We ran r²SCAN+rVV10 on MgRb₂Se₂ (Ibam) and found that its volume is 33 Å³ per atom.